Computed values

According to r2SCAN+rVV10, K$_{2}$TcBrCl$_{5}$ (space group I4mm, tetragonal) has an effective mass of electrons of 2.10 m0.
According to r2SCAN, GdMgPt (space group P-62m, hexagonal) has a C$_{11}$ of 118 GPa, a C$_{12}$ of 68.8 GPa, a C$_{13}$ of 77.3 GPa, a C$_{33}$ of 112 GPa and a C$_{44}$ of 39.9 GPa.
According to r2SCAN, K$_{3}$In$_{3}$RhO$_{8}$ (space group R-3m, rhombohedral) has an effective mass of electrons of 2.60 m0.
According to r2SCAN+U, Sr$_{3}$LaCo$_{2}$Ta$_{2}$O$_{12}$ (space group Pm, monoclinic) has an a-axis hole mass m$_{h}$,a of 3.0 m0 and a m*$_{h}$,b of 3.1 m0.
At the r2SCAN level, Ti$_{2}$PtN (space group R-3m, rhombohedral) shows a ⟨q$_{Bader}$⟩(Ti) of 1.58 e, a ⟨q$_{Bader}$⟩(Pt) of -1.29 e and a ⟨q$_{Bader}$⟩(N) of -1.87 e.
According to r2SCAN, PtAg$_{2}$Ga$_{8}$ (space group C2/m, monoclinic) has a Drude plasma energy ħΩ_p of 5.25 eV, a √⟨v_F²⟩ of 8.29 ×10⁵ m/s, an electrical resistivity times electron MFP of 15.7 ×10⁻¹⁶ Ω m², a min. plasma freq. of 4.56 eV, a maximum plasma energy ħω_p of 5.98 eV and a ρ$_{0λ}$ along the best axis of 12.9 ×10⁻¹⁶ Ω m².
At the r2SCAN level, stannite Cu$_{2}$CoGeS$_{4}$ shows a mean Co spin moment together with the spin it induces in its surroundings of 2.92 Bohr magnetons.
At the r2SCAN level, MgAg2Cd (space group Fm-3m) shows an unscreened free-carrier plasma energy ħω_p of 8.76 eV, a lowest plasmon frequency of 7.62 eV, a −ε$_{1}$/ε$_{2}$ at 633 nm of 1.7, a solar absorptance α$_{s}$ (opaque) of 19 %, a T$_{vis}$ of a 10 nm film of 37 % and an average interband ε₂ between 800 and 2500 nm of 5.3.
According to r2SCAN, Hf2TaGa2 (space group P4/mbm) has a Ga–Ga nearest-neighbor distance of 2.50 Å, a Hf–Ga nearest-neighbor distance of 2.69 Å and a Ta–Ga nearest-neighbor distance of 2.79 Å.
According to r2SCAN+U, BiNiSc2O6 (space group R3) has a C$_{11}$ of 264 GPa, a C$_{12}$ of 136 GPa, a C$_{13}$ of 111 GPa, a C$_{33}$ of 209 GPa, a C$_{44}$ of 69.4 GPa and a C$_{14}$ of 2.4 GPa.
According to r2SCAN, HfTiC (space group Pmmn, orthorhombic) has a hafnium electric field gradient (V$_{zz}$) of 27.6 ×10²¹ V/m², a Hf-site field-gradient asymmetry parameter of 0.14, a magnitude of e²qQ/h at the Hf site of 2248 MHz, a Hf NQR frequency ν$_{NQR}$ (highest line) of 481 MHz, a titanium electric field gradient (V$_{zz}$) of -5.16 ×10²¹ V/m² and a Ti-site field-gradient asymmetry parameter of 0.20.
At the r2SCAN level, SrCo$_{4}$Ga$_{8}$ (space group I4/mmm, tetragonal) shows a magnetization M of 0.4 μB/atom.
At the r2SCAN level, YAg2ScS4 (space group P2/m) shows an electron density-of-states effective mass of 3.0 m0, a N$_{c}$ at 300 K of 1.3e+20 cm⁻³, a ΔE to next CB of 0.03 eV, an effective hole mass of 0.59 m0, a hole density-of-states effective mass of 1.6 m0 and a valence band effective density of states N$_{v}$ at 300 K of 5.1e+19 cm⁻³.
At the r2SCAN level, BaIrIn (space group P2$_{1}$/c, monoclinic) shows an average interband ε₂ between 800 and 2500 nm of 26.
At the r2SCAN level, Ag$_{7}$Hf$_{6}$F$_{31}$ (space group R-3, rhombohedral) shows a pressure coefficient of the band gap dE_g/dP of 5.4 meV/GPa, a computed band gap volume deformation potential of -0.49 eV, a computed volume deformation potential of the minimum direct band gap of -0.43 eV and an inverse volume compressibility of 90.8 GPa.
At the r2SCAN shifted to the HSE06 gap level, Gd(CO$_{3}$)F (space group P-62m, hexagonal) shows an index of refraction at 589 nm for light polarized perpendicular to the c-axis of 1.68 and a RI at 589 nm (along c) of 1.76.
At the r2SCAN+U level, AuCr(SO$_{4}$)$_{2}$ (space group C2/m, monoclinic) shows an average Bader volume per Au atom of 28.8 Å3, an average Bader volume per Cr atom of 7.6 Å3, an average Bader volume per S atom of 3.5 Å3 and an average Bader volume per O atom of 14.7 Å3.
According to r2SCAN, CsTa3O6(SeO3)2 (space group P-3m1) has an electron density-of-states effective mass of 1.9 m0, a N$_{c}$ at 300 K of 6.8e+19 cm⁻³, a ΔE to next CB of 0.15 eV, an effective hole mass of 2.9 m0, a hole density-of-states effective mass of 3.9 m0 and a valence band effective density of states N$_{v}$ at 300 K of 1.9e+20 cm⁻³.
According to r2SCAN+rVV10 shifted to the HSE06 gap, C$_{5}$H$_{3}$CuN$_{5}$O$_{2}$ (space group C2/c, monoclinic) has a principal refractive index at 589 nm (axis nearly normal to the ab plane) of 1.72, a refractive index along the b axis at 589 nm of 1.74 and a n (λ = 589 nm, E at 5° to a) of 2.19.
In experiments on KNbO3 (Pm-3m), the density is 4.634 g/cm³ (cubic perovskite, calculated from crystal structure). At the r2SCAN level, KNbO$_{3}$ (space group Pm-3m, cubic) shows an energy above the hull (EAH) of 9 meV per atom, a cohesive energy E$_{c}$ of 5.93 eV/atom and a crystallographic density D$_{x}$ of 4.68 g/cm^3.
At the r2SCAN+rVV10 level, Pd4AuTe8 (space group R-3m) shows an Im ε$_{inter}$ at ħω = 3 eV of 7.8 and an Im ε$_{inter}$ at ħω = 5 eV of 4.3.
At the r2SCAN level, La$_{4}$Ni$_{3}$Cu (space group Pmm2, orthorhombic) shows an Im ε$_{inter}$ at ħω = 3 eV of 13 and an Im ε$_{inter}$ at ħω = 5 eV of 5.7.
According to r2SCAN, Ba$_{3}$LaIr$_{2}$O$_{9}$ (space group C2/c, monoclinic) has an electronic DOS at the Fermi energy of 0.29 per eV per atom.
At the r2SCAN+rVV10 level, C$_{6}$H$_{4}$BrNO$_{3}$ (space group P2$_{1}$/c, monoclinic) shows a nitrogen 2p occupation number per atom of 1.9, an occupied N 2p band center relative to the valence band maximum of -8.03 eV, a bromine 4p occupation number per atom of 4.9 and an occupied Br 4p band center relative to the valence band maximum of -3.19 eV.
According to r2SCAN+U, Rb$_{2}$ZnNp$_{3}$O$_{12}$ (space group C2/m, monoclinic) has a magnetization M of 0.1 μB/atom.
At the r2SCAN level, Y$_{2}$FeGa$_{8}$ (space group P4/mmm, tetragonal) shows an average Bader volume per Y atom of 15.0 Å3, an average Bader volume per Fe atom of 13.7 Å3 and an average Bader volume per Ga atom of 19.3 Å3.
According to HSE06, Ag2ScAlSe4 (space group Pmn2_1) has a computed band gap of 2.7 eV.
According to r2SCAN shifted to the HSE06 gap, BaScF$_{5}$ (space group C2/c, monoclinic) has an absorption threshold for vertical transitions at α = 1 μm⁻¹ of 8.45 eV, a computed E$_{onset}$ − E$_{g}$ of 0.06 eV, an absorption threshold for vertical transitions at α = 10 μm⁻¹ of 8.93 eV, a direct absorption coefficient at 589 nm of 0.00 per μm and an ideal solar cell efficiency for a 0.5 μm thick absorber with direct absorption only of 0.0 %.
At the HSE06 level, C$_{12}$H$_{14}$N$_{2}$O$_{7}$S (space group P-1, triclinic) shows a computed band gap of 3.3 eV.
According to r2SCAN, YPtSi2 (space group Cmcm) has a modulus of rigidity of 54.3 GPa, a Young's modulus E of 144 GPa, a transverse contraction ratio of 0.32, a crystallographic density D$_{x}$ of 7.82 g/cm^3, an inverse volume compressibility of 134 GPa and a universal anisotropy of 0.49.
According to r2SCAN+rVV10, AgHg5O6 (space group P-1) has a hole effective mass along [110] of 1.1 m0, a hole mass along an axis tilted 12° from [1−10] of 7.8 m0 and a hole effective mass at 12° from the normal to the ab plane of 45 m0.
At the r2SCAN+rVV10 level, Pb(H$_{2}$SO$_{4}$)(HSO$_{4}$)$_{2}$ (space group P-1, triclinic) shows an average volume per atom of 12 A^3/atom.